We ran GGA-PBEsol on Cs3La3S3Te2Se (Cm, No. 8) (remark: without LO-TO splitting) and found that its highest zone-center phonon is 209 cm⁻¹.